Simulation summary

Co (Fm-3m), (110) face, 5.0 Å thick layer
functional: DFT (PBE)
specific surface energy: 2.45 J/m²
measured: Co (Fm-3m): mean surface energy = 1.95 J/m² (solid at melting point)